First-principles data

Q: What does r²SCAN give for a freestanding 1.11-nm-thick (001)-oriented thin film of Ni1 Si1 [Pnma] (16 atomic layers, both faces Si-terminated and cut 0.59 Å above the next Ni layer, with 5.9 H atoms/nm² adsorbed in an ordered layer on the top face, 300 K, current along [010]) (remark: not checked against measurements)?
A: The Sharvin conductance per unit width is 7.75 G₀/nm, the area-normalized ballistic conductance is 0.539 ×10¹⁵ S/m², the bulk-normalized ballistic conductance per area is 0.951, the conductivity relative to bulk at the same constant relaxation time is 0.742 and the fraction of the adsorbate-free film's ballistic conductance along the same lattice direction is 1.01.

Q: What does HSE06 give for the titanium-phosphorus pair (Ti_{Hf}–P_{Si}) in Hf1 O4 Si1 [I41/amd] (in its lowest form at each charge) (remark: the supercell may bias an open shell's anisotropy; not checked against measurements)?
A: The biaxial strain coefficient of the formation energy ((001) plane, tensile strain positive) in charge state -1, Fermi energy at the valence-band maximum is -77 meV/%, the minimum ∂E_form/∂ε over orientations, uniaxial tension along [100] with lateral relaxation, charge state -1, Fermi level at E_v is -44 meV/% and the maximum strain derivative of the defect formation energy over orientations, uniaxial tension along [100], charge state -1, Fermi level at the VBM is -29 meV/%.

Task: estimate the PBEsol ΔSCF on r2SCAN+rVV10 geometries result for a C atom (in a molecule with no bond to the surface; bonded to 2 O and C) of intact adsorbed EtCOOH on Si3N4(0001) (β phase, NH2: 6.0 nm⁻², NH: 6.0 nm⁻²) (coverage 0.67 per nm²) (remark: its lab check passed, but had no case like this; less sure, as electrons probably drifted into a level that the hole pulls down).
Answer: E_B(C 1s) (adsorbate-free surface E_vac = 0, calibrated to one experimental line) 292.54 eV

Task: estimate the rev-vdW-DF2 result for gaseous Al2(hmds)2(Me)2(NH2)2 (from the crystal with space group P21/c, 2 formula units per primitive cell, hypothetical packing copied from the Ga analogue).
Answer: total dipole moment 0.00 D, lowest harmonic frequency 11 cm^-1, average length of the Al–N bonds 1.924 angstrom and average length of the Al–C bonds 1.967 angstrom

Task: estimate the r2SCAN on r2SCAN+rVV10 geometries result for reacted SiMeCl3 (split into CH3Cl2Si (on Hf and O) and Cl (on Hf)) on clean (-111)-oriented monoclinic HfO2 surface (coverage 0.76 per nm²) (remark: other products may be lower).
Answer: vacuum-level shift upon adsorption (vs. the adsorbate-free surface) -0.33 eV

Task: estimate the TASK result for N-on-O substitutional defect near the amorphous Al2O3/amorphous InGaZn4O7 heterointerface (6.4 Å into the amorphous InGaZn4O7 from interface 1, at a site bonded to 1 Ga + 1 In + 2 Zn) (remark: one site in one model; includes a wider rearrangement of the stack; not converged with the cell's size; the same calculation in HSE06 missed its lab check).
Answer: effective correlation energy U_eff at charge state +3 1.18 eV and effective correlation energy U_eff at charge state +2 -0.06 eV

Q: What does HSE06 give for Bi on Ge's site next to S on Ge's site in diamond-cubic Ge [Fd-3m] (in its lowest form at each charge)?
A: The lowest principal elastic dipole moment at charge +1 and E_F = E_v (positive sign: defect expands the lattice) is 3.1 eV, the second-largest principal value of the elastic dipole tensor P_ij at q = +1 with the Fermi level at the valence band edge (positive sign for expansion) is 3.1 eV and the highest principal component of the elastic dipole tensor, P_max (charge state +1, Fermi level at the valence band maximum, positive for expansion of the host) is 13.9 eV.

Task: estimate the r²SCAN result for Ti-doped polar orthorhombic Hf0.5Zr0.5O2 (Pca2₁) with Ti on 12.5% of cation sites ((111) film at +2% biaxial strain, one quasi-random Hf14Zr14Ti4O64 cell, single domain, axis 1 the long one and 3 along the polarization as counted from fluorite) (remark: not checked against measurements).
Answer: piezoelectric tensor component e33 -3.56 C/m2, piezoelectric tensor component e31 -5.46 C/m2, piezoelectric tensor component e32 -3.48 C/m2, piezoelectric tensor component e15 -0.64 C/m2 and piezoelectric tensor component e24 0.57 C/m2

Q: What does HSE06 on r2SCAN geometries give for Mo on Si's site at the C core of the basal 90° Shockley partial in SiC [P63mc] (4H polytype, Burgers vector 1/3⟨1-100⟩, line along ⟨11-20⟩, glide plane (0001), core structure: glide set, with the single-period reconstruction, one defect per 12.3 Å of line) (remark: not checked against measurements)?
A: The ground-state charge of the core-segregated defect with E_F at the middle of the band gap is 0.00 e, the thermodynamically stable defect charge state in bulk, midgap Fermi level is 0.00 e, the (+2/+1) transition level above the bulk valence band maximum for the defect at the dislocation core is 0.72 eV, the (+1/0) transition level above the bulk valence band maximum for the defect at the dislocation core is 0.78 eV, the (0/-1) transition level above the bulk valence band maximum for the defect at the dislocation core is 2.24 eV and the bulk defect level (+2/+1) above E_v is 0.54 eV.

Task: estimate the GGA-PBEsol result for diffusion of Mo along the fcc Ir Σ5 (210)[001] symmetric tilt GB (remark: the same calculation in r2SCAN missed its lab check).
Answer: [001] diffusion activation energy, migration plus any defect formation 3.10 eV, [1-20] diffusion activation energy, migration plus any defect formation 3.43 eV, activation energy difference relative to bulk diffusion, along the easiest direction -1.86 eV and activation energy in the easiest direction minus the bulk value, plus the segregation energy -1.95 eV

Task: estimate the HSE06 ΔSCF on r2SCAN+rVV10 geometries result for an O atom (bonded to C) of intact adsorbed CO on clean In0.5Ga0.5As(110) slab (coverage 0.69 per nm²) (remark: its lab check passed, but had no case like this; the alloy is an ordered stand-in; less sure, as electrons probably drifted into a level that the hole pulls down).
Answer: E_B(O 1s) (adsorbate-free surface E_vac = 0, calibrated to one experimental line) 539.37 eV

Q: What does r2SCAN-D4//ωB97X-D3(BJ) give for MoCl5(tetrahydrofuran) → MoCl5 + tetrahydrofuran, isolated molecules (thf: tetrahydrofuran) (remark: not checked against measurements)?
A: The ΔE_diss(0 K) is 0.87 eV.

Q: What does LAK with a full core hole on r2SCAN geometries give for an O atom (neighbours Ga at 1.90 Å (which has 4 O), Ga at 1.97 Å (4 O), Zn at 2.09 Å (4 O), In at 2.36 Å (5 O)) in reduced-density amorphous InGaZnO4 (ρ = 5.53 g cm⁻³) (defect-free, quenched sample 8, 1 eV broadening, energy scale calibrated to ZnO's measured peak) (remark: such values missed their lab check; a learned potential made the glass)?
A: The oxygen K-edge XAS onset (0.25 Mb cross-section threshold) is 532.86 eV, the O K-edge XAS centroid (528–548 eV) is 538.48 eV, the O K-edge NEXAFS peak position (1st of 3) is 534.5 eV, the energy of the 2nd of 3 peaks in the O K-edge XANES is 537.2 eV and the energy position of peak 3 of 3 in the O K-edge absorption spectrum is 542.1 eV.

Task: estimate the B3LYP-D4/C-PCM result for the first transition state in the aqueous cleavage of the Si-Si bond of Si(SiH3)(OH)2-SiH3 (a cluster model of silicon) by HF2⁻ (4 further explicit waters, etchant at 1 mol/L, associative path; at this point: Si-F forms and H transfer).
Answer: Si–Si distance to the leaving group 2.345 angstrom, absolute value of the imaginary frequency 58 cm^-1, forming Si–F bond distance 2.285 angstrom and attack angle relative to the bond to the leaving group 76 degrees

Q: What does r2SCAN+rVV10 give for a single N2 molecule on freestanding single-layer h-BN with a 13-atom pore of the three rings around one B, its 9 edge atoms each terminated by one H (remark: r2SCAN+rVV10 missed its lab check on the few such cases measured)?
A: The physisorption binding energy E_b (negative for a bound state) is -0.133 eV.

Task: estimate the RPBE on r2SCAN geometries result for Ni migration by the interstitial mechanism in TaN [P-62m] (remark: not checked against measurements; may not be converged with the cell's size).
Answer: solution energy at the highest saddle point, relative to bulk Ni 7.27 eV